(110) Ir₂BaP₄ surface [I4/mmm]; r2SCAN; specific surface energy: 0.59 J/m2